Computed values

Formula  Case  Functional  Result
aqueous-phase [Zr(CH4N2O)(OH)4(H2O)]  distorted octahedral, singlet, ligand bound by 1 carbonyl O; ligand, in any protonation state: urea  ωB97M-V/SMD//B3LYP-D4 with no outer waters  intrinsic atomic orbital charge on Zr 1.68 e; intrinsic atomic orbital charge on the urea ligand 0.17 e; mean intrinsic atomic orbital charge per hydroxide ligand -0.50 e; intrinsic atomic orbital charge on the water ligand 0.16 e; intrinsic atomic orbital charge on the most positive H 0.433 e
aqueous-phase [Zr(NO2)(OH)3(H2O)2]  distorted octahedral, singlet, ligand bound by 1 O; ligand, in any protonation state: nitrite  ωB97M-V/SMD//B3LYP-D4 with no outer waters  intrinsic atomic orbital charge on Zr 1.71 e; intrinsic atomic orbital charge on the NO2 ligand -0.65 e; mean intrinsic atomic orbital charge per water ligand 0.14 e; mean intrinsic atomic orbital charge per hydroxide ligand -0.45 e; intrinsic atomic orbital charge on the most positive H 0.440 e
aqueous [ZrCl4(H2O)2]  octahedral, singlet  ωB97M-V/SMD//B3LYP-D4 with no outer waters  intrinsic atomic orbital charge on Zr 1.30 e; mean intrinsic atomic orbital charge per Cl ligand -0.43 e; mean intrinsic atomic orbital charge per water ligand 0.22 e; intrinsic atomic orbital charge on the most positive H 0.452 e